[r2SCAN meta-GGA] Ho(TeO3)Cl [Pnma]: ε∞ = 3.41, lattice contribution to the static dielectric constant = 6.15, index of refraction = 1.85, refractive index anisotropy (Δn) = 0.088, reflectivity below the band gap = 0.088, electronic polarisability = 12.3 Å³ per formula unit
[PBEsol+U] CaY2RhO6 [P2_1/c, #14]: highest infrared-active longitudinal optical mode frequency = 673 cm^-1